Computed values

| Compound | Space group | Theory | Result |
|---|---|---|---|
| tetragonal Br$_{4}$Cl$_{2}$Cs$_{2}$Po | I4/mmm | r²SCAN+rVV10 shifted to the HSE06 gap | static refractive index n(0) 2.05; ε$_{inf}$ 4.20; refractive index at 589 nm 2.16; birefringence in the long-wavelength limit 0.125; birefringence at a wavelength of 589 nm 0.175; reciprocal dispersive power 12 |
| monoclinic BrPtSr$_{2}$ | P2$_{1}$/m | r²SCAN+rVV10 | ε$_{2}$^inter(3 eV) 4.6; ε$_{2}$^inter(5 eV) 3.5 |
| inverse perovskite InLu$_{3}$N | - | r²SCAN | distance between the nearest lutetium and nitrogen atoms 2.33 Å; distance between the nearest lutetium and indium atoms 3.29 Å |
| tetragonal AgAu$_{7}$Ga$_{2}$ | I4/mmm | r²SCAN | avg. Im ε$_{inter}$ for λ from 800 to 2500 nm 39 |